Simulation summary

* MgZnO2, Pmc2₁ phase, with 6.25% of Zn replaced by Ta (1.3 × 10^21 cm^-3), ordered alloy host, neutral periodic dopants, undoped r2SCAN lattice kept, Wyckoff site symmetry m, no SOC: TASK on r2SCAN geometries (remark: not checked against measurements; another form is close in energy, and other methods may prefer it; dopant states pin the Fermi level, so the carrier count is an estimate) mean position of the second-lowest Ta d resonance in the conduction band with respect to the valence band top 5.03 eV, onset of the second-lowest Ta d-derived conduction-band level above the VBM 4.90 eV, top of the next-to-lowest Ta d band inside the conduction band, referenced to the VBM 5.28 eV, filling fraction of the second-lowest-lying Ta d state in the conduction band 0.0 %, fraction of the second-lowest Ta d conduction-band state localized on Ta 71 %